Task: estimate the r²SCAN result for Ti₃TaAl₂C₂ (P3m1).
Answer: ρλ along the worst axis 40.6 ×10⁻¹⁶ Ω m²

Q: What does r²SCAN give for Ca₂Mg₃Au₂Al (Cm)?
A: The ρλ along the worst axis is 24.0 ×10⁻¹⁶ Ω m².

Task: estimate the r²SCAN result for La₄Ni₂In₃ (P2/m).
Answer: ρλ along the worst axis 37.7 ×10⁻¹⁶ Ω m²

Task: estimate the r²SCAN result for Ti₃PdAu (I4mm).
Answer: ρλ along the worst axis 39.4 ×10⁻¹⁶ Ω m²

Task: estimate the r2SCAN+rVV10 result for CaLa₂In₃Te₆ (C2/m).
Answer: ρλ along the worst axis 66.4 ×10⁻¹⁶ Ω m²

Task: estimate the r²SCAN result for Mg2Pd8Ga (C2/m).
Answer: ρλ along the worst axis 27.2 ×10⁻¹⁶ Ω m²

Q: What does r²SCAN give for TmNiAl (P6̄2m)?
A: The ρλ along the worst axis is 17.1 ×10⁻¹⁶ Ω m².

Q: What does r²SCAN give for TaVCrRu (P4mm)?
A: The ρλ along the worst axis is 19.3 ×10⁻¹⁶ Ω m².

Task: estimate the r²SCAN result for LaPd₆Te₂ (I4mm).
Answer: ρλ along the worst axis 36.1 ×10⁻¹⁶ Ω m²

Q: What does r²SCAN give for Fe2CoNi5 (Pbam)?
A: The ρλ along the worst axis is 11.8 ×10⁻¹⁶ Ω m² and the spin polarisation of the current is 79 %.

Q: What does r²SCAN give for Sc₂Zr (C2/m)?
A: The ρλ along the worst axis is 30.8 ×10⁻¹⁶ Ω m² and the spin polarisation of the current is 24 %.

Q: What does r²SCAN give for MgPdPt (Pm)?
A: The ρλ along the worst axis is 17.9 ×10⁻¹⁶ Ω m².

Q: What does r²SCAN give for MgSc₅N₆ (C2/m)?
A: The ρλ along the worst axis is 22.8 ×10⁻¹⁶ Ω m².

Q: What does r²SCAN give for MgPdAu (Cm)?
A: The ρλ along the worst axis is 22.3 ×10⁻¹⁶ Ω m².

Q: What does r²SCAN give for SrAg₆Ga₄ (P6̄m2)?
A: The ρλ along the worst axis is 16.2 ×10⁻¹⁶ Ω m².

Task: estimate the r²SCAN result for Y₆C₂Te₃Se (C2/m).
Answer: ρλ along the worst axis 58.7 ×10⁻¹⁶ Ω m²

Q: What does r2SCAN+U give for quadruple perovskite BiMn₇O₁₂ (C2/m)?
A: The ρλ along the worst axis is 62.0 ×10⁻¹⁶ Ω m² and the spin polarisation of the current is 100 %.

Task: estimate the r²SCAN result for CrZnAl₂ (P4/mmm).
Answer: ρλ along the worst axis 11.5 ×10⁻¹⁶ Ω m² and spin polarisation of the current 3 %

Q: What does r²SCAN give for Fe₃Rh₁₂Al (P4/mmm)?
A: The ρλ along the worst axis is 17.1 ×10⁻¹⁶ Ω m² and the spin polarisation of the current is 4 %.

Task: estimate the r2SCAN+rVV10 result for Ag₅AuTe₆ (C2/m).
Answer: ρλ along the worst axis 20.5 ×10⁻¹⁶ Ω m²

Q: What does r²SCAN give for Ta₂RhCu (P4mm)?
A: The ρλ along the worst axis is 32.5 ×10⁻¹⁶ Ω m².

Task: estimate the r²SCAN result for MgAg₃Ga₇ (P3m1).
Answer: ρλ along the worst axis 15.6 ×10⁻¹⁶ Ω m²

Task: estimate the r²SCAN result for IrZn₂ (Pnma).
Answer: ρλ along the worst axis 22.5 ×10⁻¹⁶ Ω m²

Task: estimate the r²SCAN result for Cu₃Au₅ (P4/mmm).
Answer: ρλ along the worst axis 10.3 ×10⁻¹⁶ Ω m²